First-principles data

| formula | symmetry | system | theory | remark | formation energy E_f [eV] |
|---|---|---|---|---|---|
| Sc2Pd2Pb | P4/mbm | neutral Pb vacancy, 30-atom cell, from the pure elements | vdW-DF-C09 | doubtful: it includes the strain energy of another functional's geometry | 2.48 |
| SnSi3Ge4 | Fmm2 | neutral Sn vacancy, 32-atom cell, from the pure elements | PET-OMAD-S (machine-learned potential) | - | 2.35 |
| Hf4Se7Te | P3m1 | neutral Hf vacancy (site 3 of 4), 36-atom cell, from the pure elements | r2SCAN+D3(BJ) | - | 8.26 |
| Hf2Ti2N3 | P-1 | neutral antisite Hf on the Ti sublattice, 35-atom cell, from the pure elements | PBEsol | - | 0.61 |